Q: What does r2SCAN give for Cs₂TeF₄Br₂ in I4/mmm, No. 139 (remark: doubtful)?
A: The effective mass of electrons is 0.81 m_0.

Q: What does r2SCAN+D3(BJ)-ATM give for MgSb₄O₈ in P-1, No. 2?
A: The effective mass of electrons is 1.10 m_0.

Task: estimate the LDA result for CsYIn₂Br₆ in R3, No. 146 (remark: doubtful: it relaxed to a cell whose proportions differ from the given one's by over 8%).
Answer: effective mass of electrons 0.90 m_0

Q: What does HISS give for Pt₄SeS₃ in I-42m, No. 121?
A: The effective mass of electrons is 0.32 m_0.

Q: What does r2SCAN give for Li3SbSeS3 in Cm (remark: doubtful)?
A: The effective mass of electrons is 0.84 m_0.

Q: What does TM give for RbCsIn₂Se₄ in P-6m2, No. 187?
A: The effective mass of electrons is 0.17 m_0.

Task: estimate the mBEEF result for BaCaZnBiAs in Cmc21 (remark: doubtful: the gap is so narrow that the bands may be inverted).
Answer: effective mass of electrons 0.11 m_0

Task: estimate the PBEsol result for LiAgPb2Cl6 in R3.
Answer: effective mass of electrons 1.37 m_0

Task: estimate the PBEsol result for MgCdZn2Se2S2 in C2.
Answer: effective mass of electrons 0.14 m_0

Q: What does r2SCAN+D3(BJ) give for V₄I₃Br₅ in Cm, No. 8 (remark: not the ground state; doubtful)?
A: The effective mass of electrons is 2.52 m_0.

Q: What does r2SCAN give for Rb₂PbZnF₆ in Fm-3m, No. 225?
A: The effective mass of electrons is 0.74 m_0.

Q: What does r2SCAN give for AuGeAs in R3m?
A: The effective mass of electrons is 0.18 m_0.

Q: What does r2SCAN give for GeB₂Se₄ in I422, No. 97?
A: The effective mass of electrons is 0.24 m_0.

Q: What does r2SCAN+rVV10 give for NaAgPtBr₆ in P312, No. 149?
A: The effective mass of electrons is 1.39 m_0.

Q: What does HSE06 give for KTlS in P3m1, No. 156?
A: The effective mass of electrons is 0.29 m_0.

Q: What does r2SCAN give for Y2SSe2 in Immm?
A: The effective mass of electrons is 0.45 m_0.

Q: What does LDA give for AuSbO₂ in P2₁/m, No. 11?
A: The effective mass of electrons is 0.59 m_0.

Q: What does r2SCAN give for Cd₃HgZn₃Te₇ in R3m, No. 160?
A: The effective mass of electrons is 0.08 m_0.

Task: estimate the PBEsol+D3 result for Mg2ZnSTe2 in Imm2.
Answer: effective mass of electrons 0.18 m_0

Q: What does optPBE-vdW give for SrYCuSe₃ in Cmcm, No. 63?
A: The effective mass of electrons is 0.67 m_0.

Task: estimate the r2SCAN+D3(BJ)-ATM result for Sb₂Se₂BrCl in Cm, No. 8.
Answer: effective mass of electrons 0.32 m_0

Q: What does vdW-DF give for Hf3ZrO8 in P1?
A: The effective mass of electrons is 1.48 m_0.

Task: estimate the r2SCAN result for YSO in Cmce, No. 64 (remark: doubtful).
Answer: effective mass of electrons 0.54 m_0

Task: estimate the r2SCAN result for Pb4ZnS4Se in R3m.
Answer: effective mass of electrons 0.90 m_0